Computed values

amorphous In-Zn mixed oxide with a molar In-to-Zn ratio of 1:5, Zn atom (bonded to 4 O; 3.27 Å from the defect) at an O vacancy (charge +2; the missing O was bonded to 4 Zn; nearest metals Zn at 1.9 Å, Zn at 2.3 Å, Zn at 2.3 Å, Zn at 2.6 Å and Zn at 3.1 Å) / HSE06 on r²SCAN geometries (remark: such values missed their lab check; a learned potential made the glass) / C_Q(⁶⁷Zn) -16.5 MHz
quartz (silica) (space group P3221), Li_{i}-N_{O} pair, charge +1, C1 symmetry, local vibrational mode: the only one, in a phonon gap / DFT-r2SCAN / mode KE fraction on one nearby O 0.37 / fraction of the mode's kinetic energy localized on the defect's N atom 0.31 / fraction of the mode's kinetic energy on a Si atom 1.72 Å from the defect's N atom 0.11 / fraction of the mode's kinetic energy on a Si atom 1.73 Å from the defect's N atom 0.04 / angle between the c axis and the displacement of the defect N atom 54 deg
NH2 adsorbed on Mo(321) with an F precoverage of 7.2 nm⁻², slab cell with a surface area of 1.11 nm² / rev-vdW-DF2 / q_ads (Bader) -0.48 e / change in surface work function after adsorption -0.25 eV / top harmonic vibrational frequency of the adsorbed species 3384 cm^-1
amorphous In-Ga-Zn oxide (In:Ga:Zn = 2:1:1), O atom (bonded to 2 In and 1 Ga at 1.83 to 2.15 Å), defect-free, quenched sample 6 / r²SCAN with semicore states (remark: such values missed their lab check; a learned potential made the glass) / ¹⁷O quadrupole coupling C_Q (eQV_zz/h) 3.99 MHz
BaSn (space group Cmcm), r2SCAN cell and atomic positions, with b > a > c / r²SCAN + Boltzmann transport with a constant relaxation time (remark: this method missed its lab check on Hall coefficients for a constant mean free path; the mean Hall coefficient's sign depends on the scattering that is assumed; so anisotropic that a polycrystal's value can lie far from the mean) / ordinary Hall effect (OHE) coefficient in a weak a-axis magnetic field at 295 K (negative for electrons) 16.9 ×10⁻¹⁰ m³/C / ordinary Hall coefficient for B ∥ b and ωcτ ≪ 1 at 295 K (RH < 0 for electrons) 85.9 ×10⁻¹⁰ m³/C / low-field ordinary Hall coefficient RH at 295 K for B ∥ c 1.13 ×10⁻¹⁰ m³/C / direction-averaged ordinary low-field Hall coefficient RH at 295 K (negative for electrons) 34.6 ×10⁻¹⁰ m³/C
monolayer MoS2 with 8.6 S per nm² replaced by O, 1.40 nm² slab cell / r²SCAN+rVV10 / change in vacuum level on surface modification, aligned to the potential in the slab interior 1.04 eV
formation of C5H5* and SiI2* from cyclo[CH(SiI2)CHCHCHCH]* on silicon-terminated TiSi(210) (axis convention b < c < a) / harmonic transition-state theory on r²SCAN+rVV10//rev-vdW-DF2 (remark: the same calculation in rev-vdW-DF2 missed its lab check on barriers; a bond is so stretched that an adsorbate may be little more than its pieces; close to its periodic image, so may depend on the cell's size; the saddle is mainly another motion than the bond's breaking; further bonds break past the saddle) / log10 of the site-normalized backward rate constant in s⁻¹ at unit coverages, 300 °C 7.2
otherwise Cl-covered Ge(001) with a (2×1) reconstruction, reaction H* + H* → H2(g) (recombinative desorption) at the two atoms of one dimer (Ge-H and Sn-H), in-plane supercell area 2.56 nm² / RPBE//r²SCAN+rVV10 (remark: not checked against measurements; the surface rearranged as it relaxed) / ΔE_rxn (separated products) 0.39 eV / reaction energy to the adsorbed products, before desorption 0.42 eV / desorption energy of the gaseous product -0.03 eV
free pair of neutral nickel and antimony atoms, lowest-energy state found, separate α and β spatial orbitals / scalar-relativistic MP2 (remark: unlike r2SCAN's) / 2M_S at R = 1.1 Å 3 / 2M_S at R = 2 Å 3
Ir(cyclo-CCHCHCHCH)(CH2CHCHCH2)* → Ir(CH2CHCHCH2)* + cyclo-CCHCHCHCH* on Ir(211) / harmonic transition-state theory on r²SCAN+rVV10//rev-vdW-DF2 (remark: the same calculation in rev-vdW-DF2 missed its lab check on barriers) / log10 of the rate constant of the forward reaction in s⁻¹ at 200 °C -3.3 / log10 of the rate constant of the forward reaction in s⁻¹ at 300 °C -0.4 / log10 of the rate constant of the forward reaction in s⁻¹ at 400 °C 1.7 / log10 of the site-normalized backward rate constant in s⁻¹ at unit coverages, 300 °C -0.7
fragmentation of a free AgH molecule into Ag⁺ + H⁻ by inelastic electron scattering / B2GP-PLYP-D3(BJ)//ωB97X-D3(BJ) (remark: not checked against measurements) / thermodynamic threshold (T = 0 K) 9.20 eV
In-Ga-Zn oxide (amorphous, 1:2:1 metal atomic ratio), Ga atom (bonded to 4 O; 2.99 Å from the defect) at an O vacancy holding one H (charge +1; as H on metal; the missing O was bonded to 1 In, 2 Ga and 1 Zn; nearest metals Zn at 1.9 Å, In at 2.0 Å, Ga at 2.4 Å, Ga at 2.9 Å and Ga at 3.2 Å) / DFT-r2SCAN (remark: not checked against measurements; a learned potential made the glass; includes a lasting rearrangement of the glass; without the cell's charged background, about 0.2 eV higher per unit of positive charge; with the core hole its sign may differ) / initial-state Ga 1s binding energy relative to the average for gallium in the defect-free film -0.21 eV / initial-state contribution to the Ga 1s binding energy shift, referenced to the same atom with no defect present -0.02 eV